Calculated properties

crystal & symmetry & functional & calculated electronic band gap [eV] \\
\hline
Mg2LaNbO6 & R3 & HISS & 6.13 \\